{"compound": "Co2NiRuSi8", "space_group": "Pmm2", "method": "AM05", "density of states within about 0.4 eV of the Fermi energy [states/eV per atom]": 0.366}
{"compound": "Hf4S7Se", "space_group": "R3m, no. 160", "method": "DFT (PBE)", "mass density [g/cm3]": 5.919, "mean nearest-neighbour distance [Å]": 2.570, "a-axis length [Å]": 7.415, "lattice constant c [Å]": 17.98, "⟨d⟩ from the Hf site to its 6 NNs [Å]": 2.576}
{"compound": "W3ReS8", "space_group": "Pmm2, no. 25", "system": "-1.2% uniaxial strain parallel to [001]", "method": "PBE+D3(BJ)", "a-axis length [Å]": 3.153, "lattice parameter b [Å]": 12.12, "lattice constant c [Å]": 5.393, "mass density [g/cm3]": 8.008, "mean nearest-neighbour distance [Å]": 2.393, "shortest S–neighbor distance in the first coordination shell [Å]": 2.369}
{"compound": "SrPbPI", "space_group": "Pmm2, no. 25", "system": "fixed BaPbPI cell", "method": "DFT (PBE)", "remark": "doubtful: the gap is so narrow that the bands may be crossed or inverted", "theoretical band gap Eg [eV]": 0.05}